Computed values

## rhombohedral Au3BiI6 [#146]
r²SCAN+rVV10 results
mass density: 7.03 g/cc
energy relative to competing phases: 38 meV atom⁻¹
cohesive energy per atom: 2.46 eV per atom